Al3 Ge1 Sr4 in Pmm2, No. 25
functional: DFT-r2SCAN
states at the Fermi level per eV per atom of its element (Sr 4d): 0.54
states at the Fermi level per eV per atom of its element (Al 3p): 0.79
states at the Fermi level per eV per atom of its element (Ge 4s): 0.011
states at the Fermi level per eV per atom of its element (Ge 4p): 0.28

Pt3 Sc1 Zn2 in P3̄m1, No. 164
functional: DFT-r2SCAN
states at the Fermi level per eV per atom of its element (Sc 3d): 0.47
states at the Fermi level per eV per atom of its element (Pt 5d): 0.37
states at the Fermi level per eV per atom of its element (Zn 3d): 0.008